DFT results

- Heusler MnRu2Si [Fm-3m], -1.5% biaxial strain in the (001) plane: RPBE net magnetic moment 0.8 μB per atom
- CrO6Se [P4cc], P = 2.5 GPa: PBEsol volume 12 Å³ per atom
- Zr3AlC2 MAX phase [P63/mmc]: SevenNet-l3i5 (machine-learned potential) volume 16 Å³ per atom
- SnSi4Ge5 [Imm2]: PET-OMat-S (machine-learned potential) volume 23 Å³ per atom
- NbO10TaV2 [Pm]: r²SCAN (remark: doubtful) mean electron effective mass 1.56 electron masses
- niobium arsenide [Fm-3m]: r²SCAN density of states within about 0.2 eV of the Fermi level 0.866 states/eV per atom, mean Fermi velocity 5.698 10⁵ m/s, energy relative to the I41md structure 451.5 meV/atom
- O8SnTi2Zr [P-4m2]: PBEsol volume 10 Å³ per atom
- KBiHf2O6 [I-42m]: PBE hole mass (harmonic mean over directions) 1.496 m_e